Calculated properties

In3Al2P2Sb3 (R3m), -1.5% uniaxial strain along [1-100]
functional: r²SCAN
mean transverse strain ε$_{trans}$: 0.425 %

rhombohedral Al$_{4}$C$_{3}$ (R$\bar{3}$m, #166), -4.5% strain applied along the [1$\bar{1}$00] axis
functional: r²SCAN
mean transverse strain ε$_{trans}$: 1.029 %

tetragonal intermetallic Ti$_{2}$RuZn (P4/mmm, #123), +2% strain applied along the [001] axis
functional: r²SCAN
mean transverse strain ε$_{trans}$: -0.604 %

SiGe (P4322), -1.2% uniaxial strain along [001]
functional: r²SCAN
mean transverse strain ε$_{trans}$: 0.330 %

trigonal Al$_{3}$InSb$_{2}$P$_{2}$ (P3m1, #156), +0.5% strain applied along the [1$\bar{1}$00] axis
functional: HSE
mean transverse strain ε$_{trans}$: -0.120 %

Cd2Hg4STe5 (P3m1), +0.5% uniaxial strain along [1-100]
functional: r²SCAN
mean transverse strain ε$_{trans}$: -0.192 %

hexagonal intermetallic BaPtZn (P6$_{3}$/mmc, #194), -1% strain applied along the [11$\bar{2}$0] axis
functional: r²SCAN
mean transverse strain ε$_{trans}$: 0.412 %

trigonal Sn$_{2}$Ge$_{5}$Si (P3m1, #156), +1.5% strain applied along the [0001] axis
functional: r²SCAN
mean transverse strain ε$_{trans}$: -0.212 %